Calculated properties

gas-phase dissociative ionization e⁻ + Se2 → Se⁺ + Se + 2 e⁻, parent molecule: diselenium by PBE0-D3(BJ)//ωB97X-D3(BJ) (remark: not checked against measurements) → thermochemical onset at 0 K 13.24 eV